Simulation summary

VxTi1−xO2 (x = 0.25) in No. 51, disordered solid solution by r²SCAN+U => mixing energy per atom (ΔE_mix) 9.5 meV/atom, interaction parameter of mixing Ω_mix 0.153 eV per shared site, net spin magnetic moment per atom 0.08 μB per atom, crystallographic density Dx 4.33 g cm⁻³, unit-cell volume increase over the Vegard value 0.1 %
BaxRu1−xO (x = 0.938) in No. 225, disordered solid solution by r²SCAN => mixing energy per atom (ΔE_mix) 29.2 meV/atom, interaction parameter of mixing Ω_mix 0.998 eV per shared site, net spin magnetic moment per atom 0.06 μB per atom, crystallographic density Dx 6.04 g cm⁻³, unit-cell volume increase over the Vegard value 1.3 %